the second intermediate in the aqueous cleavage of the B-O bond of B(OH)F-OSi(OH)3 (a cluster model of borosilicate glass) by HF with HCl, 3 further explicit waters, etchant at 1 mol/L, its parts already together, associative path; at this point: adduct; ωB97M-V/SMD//B3LYP-D4; B-O Wiberg bond order (bond to the leaving group) 0.61; intrinsic atomic orbital charge on the central B 1.04 e; intrinsic atomic orbital charge on the leaving O -0.79 e
intermediate in the aqueous cleavage of the B-O bond of B(OH)2-OSi(OH)3 (a cluster model of borosilicate glass) by F⁻, no further explicit waters, etchant at 1 mol/L, associative path; at this point: adduct; ωB97M-V/SMD//B3LYP-D4; B-O Wiberg bond order (bond to the leaving group) 0.74; intrinsic atomic orbital charge on the central B 0.94 e; intrinsic atomic orbital charge on the leaving O -0.94 e; B-F Wiberg bond order (new bond) 0.67